{"formula": "2H-MoSe2", "case": "Si_Se defect", "xc": "DD-RSH-CAM", "remark": "a further charge may be stable", "highest stable charge [e]": 0.00}
{"formula": "orthorhombic GeSe", "case": "P_Ge defect", "xc": "HSE06", "remark": "this method missed its lab check", "highest stable charge [e]": 1, "lowest stable charge [e]": -1}
{"formula": "ordered Hf0.5Zr0.5O2", "sg": "P-1, No. 2", "case": "In_Zr defect, alloy with an ordered atomic arrangement", "xc": "r2SCAN with HSE06 band edges", "remark": "this method missed its lab check", "highest stable charge [e]": 1, "lowest stable charge [e]": -1}
{"formula": "B4C", "sg": "Cm, No. 8", "case": "Al_i defect", "xc": "HSE06", "remark": "a lower state may be missing; a further charge may be stable; this method missed its lab check", "highest stable charge [e]": 3, "lowest stable charge [e]": -2}
{"formula": "sapphire (Al2O3)", "case": "Cr_Al defect", "xc": "DD-RSH-CAM", "remark": "the carriers may be the host's own; a charge may not be stable; this method missed its lab check", "highest stable charge [e]": 2}
{"formula": "ZnInGaO4", "sg": "R3m", "case": "P on Zn's site", "xc": "r2SCAN with HSE06 band edges", "remark": "a further charge may be stable", "highest stable charge [e]": 3, "lowest stable charge [e]": 2}
{"formula": "CuAu-ordered GaAlAs2", "sg": "P-4m2", "case": "Ge on Al's site, an ordered alloy", "xc": "r2SCAN with HSE06 band edges", "remark": "a further charge may be stable; this method missed its lab check", "highest stable charge [e]": 1, "lowest stable charge [e]": 0.00}
{"formula": "3C-SiC", "sg": "F-43m", "case": "Pd on Si's site", "xc": "r2SCAN with HSE06 band edges", "highest stable charge [e]": 2, "lowest stable charge [e]": -1}